Computed values

| crystal | space group | system | method | remark | result | experiment |
|---|---|---|---|---|---|---|
| BaAcTe2F3 | P4mm | - | r2SCAN+rVV10 | - | E$_{form}$ -3.04 eV atom⁻¹ | - |
| NaGeBr$_3$ | R$\bar{3}$ | - | r2SCAN meta-GGA | - | mass per unit volume 3.45 g/cm^3; E$_{hull}$ (compound itself excluded from the hull) 26 meV/atom; cohesive energy of the solid 2.84 eV atom⁻¹ | - |
| BaSrO2 | R-3m | - | r2SCAN+rVV10 | - | E$_{form}$ -2.91 eV atom⁻¹ | - |
| La$_3$GeN | Pnma | - | r2SCAN meta-GGA | - | volume per atom 25.6 Å³ per atom | - |
| ScAlB4 | Pbam | - | r2SCAN, for the best-conducting or the mean polarisation | above a zero of ε1 at 3.78 eV that is too damped to count | energy of the lowest-lying plasmon mode for the most conducting or the mean polarization 20.78 eV | - |
| AgHgSI | P2$_1$2$_1$2$_1$ | - | r2SCAN+rVV10 | - | net magnetization 0.00 Bohr magnetons per atom | - |
| KTaF$_6$ | P4$_2$/mcm | - | r2SCAN meta-GGA | - | electronic contribution to the dielectric constant 2.00; wavenumber of the lowest optical phonon at the Γ point -22 cm^-1; highest zone-centre vibrational frequency including the LO shift 693 cm^-1 | - |
| RbNa3TiS4 | P-43m | - | the Bethe-Salpeter equation (on r2SCAN's bands) | - | Bethe-Salpeter binding energy E$_b$ of the first singlet exciton 2.237 eV; energy separation from S$_1$ to the first bright excitonic state 206 meV; total oscillator strength of the lowest bright exciton 0.47 per nm³; lowest bright exciton oscillator strength for optimally polarised light 0.5 per nm³; exciton singlet–triplet splitting 221.7 meV | - |
| CaPd$_3$ | Pm$\bar{3}$m | - | DFT (PBEsol) | - | volume per atom 16.6 Å³ per atom | - |
| ordered ScIn$_{0.5}$Al$_{0.5}$ | Fm$\bar{3}$m | - | a learned potential, quasi-harmonic to first order, on a structure that the potential relaxed and DFT didn't | - | thermal expansion coefficient along the c axis at 300 K from a machine-learned potential 14.9 ppm/K | - |
| V-phase Sc$_2$AlSi$_2$ | - | - | PBEsol, quasi-harmonic to first order | - | PBEsol coefficient of linear thermal expansion (CLTE) at 300 K, averaged over the three axes 10.5 ppm/K; linear thermal expansivity α averaged from 300 K to 1000 K using the PBEsol functional 11.6 ppm/K; GGA-PBEsol mean Grüneisen coefficient at 300 K 1.55; PBEsol thermal pressure coefficient at 300 K 3.33 MPa/K | - |
| Si$_2$PF$_{11}$ | P3m1 | - | BSE on r2SCAN | - | P K-edge linear dichroism 1.905 Mb; E$_{CBM}$ − E$_{peak}$ for the first P K-edge XANES peak (BSE) 7.0 eV | - |
| RbSnF$_3$ | R3m | - | r2SCAN meta-GGA | - | mass per unit volume 3.34 g/cm^3; E$_{hull}$ (compound itself excluded from the hull) 66 meV/atom; cohesive energy of the solid 3.97 eV atom⁻¹ | - |
| Lu(NO2)Cl2 | Amm2 | - | HSE06 hybrid DFT | - | theoretical smallest direct band-gap energy E$_g$,dir 4.65 eV | - |
| BaSb$_2$Po$_5$ | P4/mmm | - | r2SCAN meta-GGA | - | optical transmission window width above the lowest-energy plasmon 0.00 eV; hyperbolic window width ΔE 0.00 eV; chroma C* 3; lightness L* 97; color coordinate a* 0.00; CIE b* 3 | - |
| CsNa$_2$PS$_4$ | I$\bar{4}$2m | - | G0W0@r2SCAN, before the exciton | - | theoretical fundamental gap from G0W0 without electron–hole interaction 4.97 eV | - |
| SrPdCd$_2$ | Cmcm | wavelength: 532, thickness: 10 | DFT (PBEsol) | - | smallest principal value of ħω_p 3.61 eV; R(532 nm) 54 %; −ε′/ε″ (532 nm) 0.51; lightness L* 82; color coordinate a* 7; CIE b* 9 | - |
| HgGa$_3$ | Pm$\bar{3}$m | - | r2SCAN+rVV10 | - | volume per atom 19.2 Å³ per atom | - |
| chalcopyrite LiAlTe$_2$ | - | carriers: holes | full matrix elements in PBEsol, on HSE06's bands | - | μ$_h$ from full matrix elements 110 cm²/Vs | - |
| LiCl | Pm-3n | - | r2SCAN meta-GGA | - | E$_{form}$ -2.02 eV atom⁻¹ | LiCl (NaCl structure, Fm-3m): formation enthalpy = -96 kcal/mol (298 K) |
| Zn$_3$SiO$_5$ | P1 | - | HSE06 hybrid DFT | - | net magnetization 0.00 Bohr magnetons per atom | - |
| D022 TiAl$_3$ | - | - | DFT (PBEsol) | - | ρ$_{ph}$(300 K) along the most conductive axis 9.69 μΩ cm; ratio of the largest to the smallest principal resistivity 1.08; ρ(300 K) for 8 nm × 8 nm wire 27.4 μΩ cm; ρ$_{ph}$(300 K) × density 34.0 μΩ cm g/cm³ | - |
| KGeBr3 | Pna21 | - | r2SCAN+rVV10 | - | mass per unit volume 3.63 g/cm^3; E$_{hull}$ (compound itself excluded from the hull) -3 meV/atom; cohesive energy of the solid 3.05 eV atom⁻¹ | - |
| K$_2$Sc$_2$As$_2$O$_7$ | P$\bar{3}$m1 | - | HSE06 hybrid DFT | - | theoretical energy gap 5.28 eV | - |
| CuScTe$_2$ | P3m1 | - | HSE06 hybrid DFT | - | theoretical smallest direct band-gap energy E$_g$,dir 1.61 eV; mass per unit volume 5.74 g/cm^3; E$_{hull}$ (compound itself excluded from the hull) 16 meV/atom | - |
| Be$_2$AlAsSe$_2$ | Pmn2$_1$ | - | r2SCAN+rVV10 | - | E$_{form}$ -0.78 eV atom⁻¹ | - |
| KNa$_2$(BF$_4$)$_3$ | C222 | - | r2SCAN meta-GGA | - | electronic contribution to the dielectric constant 1.63 | - |
| Ti$_4$O$_5$ | I4/m | - | r2SCAN+rVV10, for the best-conducting or the mean polarisation | - | energy of the lowest-lying plasmon mode for the most conducting or the mean polarization 3.64 eV | - |
| HfMoTe | P4/nmm | - | r2SCAN meta-GGA | - | ρ$_{ph}$(300 K) along the most conductive axis 51.16 μΩ cm; ratio of the largest to the smallest principal resistivity 4.83; r2SCAN electron-phonon resistivity at 77 K in the Ziman approximation 12.49 μΩ cm; r2SCAN relative temperature coefficient of the electron-phonon resistivity, d(ln ρ)/dT, at 300 K 0.35 % per K; Drude momentum relaxation time at T = 300 K calculated with r²SCAN 11.5 fs; intraband plasma energy at the r2SCAN level 2.48 eV | - |
| Fe$_2$Co$_2$BeB$_4$ | Immm | - | r2SCAN meta-GGA | - | net magnetization 0.00 Bohr magnetons per atom | - |
| HgPO3Br | P21 | - | r2SCAN+rVV10 | - | mass per unit volume 5.57 g/cm^3; E$_{hull}$ (compound itself excluded from the hull) 19 meV/atom; cohesive energy of the solid 3.95 eV atom⁻¹ | - |
| HgBr$_2$ | R$\bar{3}$m | - | r2SCAN+D4 | - | m*$_{DOS}$,e 0.28 m₀; smallest splitting between the lowest and next conduction bands near the conduction band minimum 3.53 eV; minimum directional electron effective mass 0.28 m₀; maximum directional electron effective mass 0.30 m₀; vertical energy gap from the conduction band edge to the next band up 3.62 eV; hole density-of-states effective mass 10.13 m₀ | - |